Calculated properties

Within DFT-r2SCAN, IrAl3 in P63/mmc (Na3As-type structure, in tension along [2-1-10], other stresses relaxed) (remark: past the first instability in r2SCAN) is found to have an Ir-Al bond length (most elongated bond of this type) under a tensile strain of 20% of 3.176 Å, an Ir-Al bond length (most elongated bond of this type) under a tensile strain of 22.5% of 3.220 Å, an Ir-Al bond length (most elongated bond of this type) under a tensile strain of 25% of 3.263 Å and an Ir-Al bond length (most elongated bond of this type) under a tensile strain of 27.5% of 3.307 Å. a Sn adatom on Pd(100) was studied in transition-state theory on PBEsol (remark: the same calculation in r2SCAN+rVV10 missed its lab check on barriers; the prefactor is assumed, and may be tenfold off), where its Γ_ex per path for adatom exchange with a surface atom at 25 °C equals 0.0020 s⁻¹, its Γ_ex per path for adatom exchange with a surface atom at 100 °C equals 2.2 s⁻¹, its Γ_ex per path for adatom exchange with a surface atom at 250 °C equals 6700 s⁻¹ and its Γ_ex per path for adatom exchange with a surface atom at 400 °C equals 570000 s⁻¹. A Zn atom (neighbours O at 1.86, 1.93 and 1.96 Å; nearest metal In at 2.98 Å; 3.28 Å from the defect) at interstitial H (charge +1; as a hydroxyl; nearest metals Ga at 2.4 Å, Zn at 2.6 Å, In at 2.7 Å, Ga at 3.2 Å and Zn at 3.3 Å) in low-density amorphous InGaZnO4 (4.75 g/cm³) was studied in LAK on r2SCAN geometries (remark: such values missed their lab check; a learned potential made the glass; includes a lasting rearrangement of the glass), where its ⁶⁷Zn quadrupolar coupling constant C_Q equals 47.7 MHz and its asymmetry parameter η of the electric field gradient tensor equals 0.49. vacant O site in amorphous In–Ga–Zn oxide (In:Ga:Zn = 10:1:1) (mean over sites) was studied in HISS (remark: a learned potential made the glass; not checked against measurements; leaves out sites that trap nothing, so probably too deep for the whole film; some of its traps are shallow in r2SCAN, and may ionise in a larger cell), where its transition level ε(0/2+) measured down from the CBM equals -0.33 eV. Within DFT-PBEsol, indium mononitride (InN) in P63mc (wurtzite structure, in tension along [2-1-10], other stresses relaxed) (remark: the same calculation in r2SCAN missed its lab check) is found to have an ideal tensile strength (first maximum of the true stress) of 19.1 GPa. Within DD-PBE0 on HSE06 geometries, substitutional Mn on the Ga site adjacent to substitutional Li on the Ga site in wurtzite gallium mononitride in P63mc (charge 0, spin 1, about Cs symmetry, nucleus: Mn with 4 N at 1.71 to 1.84 Å, part of the defect and with the most spin) (remark: not checked against measurements; the sign means little, as η is near 1) is found to have a ⁵⁵Mn quadrupole coupling constant C_Q of 16.9 MHz. missing O atom near the interface of amorphous ZrO2 with amorphous Al2O3 (4.1 Å into the amorphous Al2O3 from interface 1, at a site bonded to 3 Al) was studied in DFT-HSE06 (remark: one site in one model; includes a wider rearrangement of the stack; not converged with the cell's size; this method missed its lab check), where its E_t − E_v (+1/0), a-ZrO2 equals 4.33 eV, its E_C − E_t (+1/0, a-ZrO2) equals 0.73 eV, its E_t − E_v (+1/0), a-Al2O3 equals 4.24 eV and its E_C − E_t (+1/0, a-Al2O3) equals 1.20 eV. CH2CH2OH adsorbed on Ir(111) precovered with 2.5 Me-amd per nm² (1.61 nm² cell, Me-amd: N,N'-dimethylacetamidinate) was studied in rev-vdW-DF2, where its d(C_ads–Ir_surf), shortest equals 2.12 Å, its r_max(C–H), adsorbate-internal bonds equals 1.11 Å, its d_C–C of the adsorbed species equals 1.51 Å, its d(C–O) in the adsorbate equals 1.46 Å and its d(O–H) in the adsorbate equals 0.99 Å. Within HSE06 on r2SCAN geometries, an O atom (bonded to 2 In and 2 Zn; 3.38 Å from the defect) at an O vacancy (charge 0; the missing O was bonded to 4 In; nearest metals In at 1.8 Å, In at 1.9 Å, In at 1.9 Å, In at 3.6 Å and In at 3.7 Å) in amorphous phase of In-Ga-Zn-O with 5:1:3 cation stoichiometry (remark: such values missed their lab check; a learned potential made the glass; the sign means little, as η is near 1) is found to have a NQCC C_Q for ¹⁷O of -1.38 MHz. A Hf atom (bonded to 6 O at 1.97 to 2.48 Å; 4.8 Å from the defect's centre; 3.5 Å into the amorphous HfO2 from the interface) at an O vacancy with added H (charge +3; 0.9 Å into the amorphous HfO2 from the interface) in a stack of amorphous HfO2 on monolayer WSe2 was studied in HSE06 ΔSCF on HSE06+D3(BJ) geometries (remark: atoms' shifts narrowly missed their lab check; one small model of the interface; includes a wider rearrangement of the stack; an unsure alignment; atoms move off their sites; the passivant doesn't stay bonded at the defect; the frozen core made Hf's shifts 21% too large in test molecules), where its XPS binding-energy shift of Hf 4f from the same atom's defect-free value equals 0.76 eV. Within ωB97M-V//ωB97X-D3(BJ), the gas-phase abstraction Ti(N(CH3)2)2Cl2 + SiH3 → Ti(N(CH3)2)2Cl + SiH3Cl (remark: this method missed its lab check on activation energies) is found to have an activation enthalpy at 298 K relative to the separated reactants on the doublet surface of -1.9 kJ mol⁻¹. Within DFT-r2SCAN, an Ag interstitial in hafnium(IV) oxide (HfO2) in Pca21 (remark: this charge state isn't settled) is found to have a nearest-neighbour Ag–O distance, charge state -5 of 2.22 Å. An O atom (bonded to 2 Ga and 1 Zn; 2.80 Å from the defect) at interstitial H (charge -1; as H on metal; nearest metals Zn at 1.6 Å, Zn at 1.6 Å, Ga at 2.7 Å, Ga at 3.0 Å and Ga at 3.4 Å) in amorphous Ga-Zn mixed oxide with a molar Ga-to-Zn ratio of 1:1 was studied in LAK on r2SCAN geometries (remark: such values missed their lab check; a learned potential made the glass; usually not the lowest form at this charge; includes a lasting rearrangement of the glass), where its NQCC C_Q for ¹⁷O equals 5.76 MHz. Within DFT-PBEsol, Ru at the coherent interface of Rh(111) with Ru(0001) (one solute atom per 0.75 nm², matched at 1:1 surface cells, rotated by 0°, Ru strained by -0.6% and -0.6%) (remark: not checked against measurements; an idealized interface, with no sites tried inside the Ru) is found to have a segregation energy at the most stable site, relative to a substitutional site in bulk Rh (negative = favorable segregation) of 0.02 eV. Within DFT-HSE06, N_O near the a-SiO2/a-InGaZnO4 interface (2.5 Å into the amorphous InGaZnO4 from interface 1, at a site bonded to 1 Ga + 1 In + 1 Zn) (remark: one site in one model; a metastable level; a nearby site is lower; a lower state of another sort isn't counted; includes a wider rearrangement of the stack; not converged with the cell's size; this method missed its lab check) is found to have an E_t − E_v (+3/+2), a-InGaZnO4 of 1.31 eV, an E_C − E_t (+3/+2, a-InGaZnO4) of 1.31 eV, an E_t − E_v (+3/+2), a-SiO2 of 1.68 eV and an E_C − E_t (+3/+2, a-SiO2) of 5.79 eV. Within HSE06 on r2SCAN geometries, an O atom (bonded to 3 In and 1 Zn; 3.51 Å from the defect) at an O vacancy (charge +2; the missing O was bonded to 2 In and 1 Zn; nearest metals Zn at 2.2 Å, In at 2.6 Å, In at 2.6 Å, Zn at 2.9 Å and In at 3.1 Å) in amorphous phase of In-Ga-Zn-O with 3:1:2 cation stoichiometry (remark: such values missed their lab check; a learned potential made the glass) is found to have a NQCC C_Q for ¹⁷O of -1.88 MHz. Within r2SCAN with semicore states, an In atom (bonded to 5 O at 2.07 to 2.24 Å) in amorphous In-Zn mixed oxide with a molar In-to-Zn ratio of 5:1 (defect-free, quenched sample 4) (remark: such values missed their lab check, which had only other elements; a learned potential made the glass) is found to have a QCC C_Q for In-115 of -240 MHz. Within rev-vdW-DF2, Zr(CH2) adsorbed on Al-terminated D023-ZrAl3(110) (remark: this method missed its lab check) is found to have a formation energy w.r.t. Zr(s) + CH4(g) + H2(g) of 0.88 eV. Within DFT-r2SCAN, the 12 O atoms (those within 4 Å of the defect) at an O vacancy holding one H (charge +1; as H on metal; the missing O was bonded to 2 In, 1 Ga and 1 Zn; nearest metals Ga at 1.7 Å, In at 2.2 Å, In at 2.5 Å, Zn at 2.5 Å and Ga at 3.2 Å) in amorphous phase of In-Ga-Zn-O with 2:1:3 cation stoichiometry (remark: not checked against measurements; a learned potential made the glass; without the cell's charged background, about 0.2 eV higher per unit of positive charge) is found to have an average initial-state O 1s BE shift vs. the same atoms in the defect-free cell of 0.13 eV. CdSe:I (wurtzite, P6₃mc) with I replacing 2.78% of the Se atoms (4.9×10²⁰ cm⁻³) (periodic array of neutral dopants, at the undoped r2SCAN+rVV10 lattice, no spin-orbit coupling) was studied in LAK on r2SCAN geometries (remark: not checked against measurements), where its number of free electrons per dopant atom equals 1. Within transition-state theory with Eckart tunneling on ωB97M-V//ωB97X-D3(BJ), the ligand-exchange pathway from GeH4 + AlI3 to GeH3I + AlHI2 in the gas phase (remark: not checked against measurements) is found to have a log10 per-collision reaction probability (HPL, 100 °C) of -16.1, a log10 per-collision reaction probability (HPL, 200 °C) of -13.5, a log10 per-collision reaction probability (HPL, 300 °C) of -11.8 and a log10 per-collision reaction probability (HPL, 400 °C) of -10.6. The reaction Si-O + HBr → Si-Br + H-O of one molecule with one Si-O bond in amorphous Si42C10O64 cell representing H-free SiOC with 9 at.% C (at one 1.65 Å bond picked for a low transition state, with the attacked Si bonded to 3 O and 1 C, and the leaving O to 2 Si at an angle of 92° to the bond) was studied in rev-vdW-DF2 on r2SCAN+rVV10 geometries (remark: not checked against measurements; the glass is a bond-switching model), where its pre-reaction complex (PRC) formation energy from the free gas molecule and the empty glass host equals -0.50 eV. Zn-substituted rocksalt CaO (4 Zn_Ca per 16-f.u. cell) (one quasi-random cell, stress-free, space group P1, pseudocubic axes a ≤ b ≤ c, single domain at 0 K and fixed strain) was studied in DFT-PBEsol (remark: not checked against measurements; functionals give different space groups), where its ΔD/(ε_0 ΔE) along b between E = ±1 MV/cm equals 34.4, its induced polarization ΔP_b at 1 MV/cm (E ∥ b, polarity with the weaker response) equals 2.27 μC/cm², its energy storage density at 1 MV/cm along b, in the stiffer direction equals 1.08 J/cm³, its field-induced polarization at 1 MV/cm along b in the softer sense equals 3.64 μC/cm² and its stored energy density at 1 MV/cm along the b axis for the softer field polarity equals 2.05 J/cm³. The reaction CH3(g) + H* → CH4(g) (abstraction by a radical) at a surface Ge atom on Ge(110)-H surface (1.36 nm² cell) was studied in HSE06-D3(BJ)//r2SCAN+rVV10 with a CCSD(T) cluster correction (remark: not checked against measurements), where its adsorption energy before reaction, E(adsorbed) − E(separated) equals -0.12 eV, its reaction energy ΔE, separated reactants → separated products equals -1.54 eV, its reaction energy from separated reactants to adsorbed products, before desorption equals -1.65 eV and its desorption energy of the gaseous product equals 0.11 eV.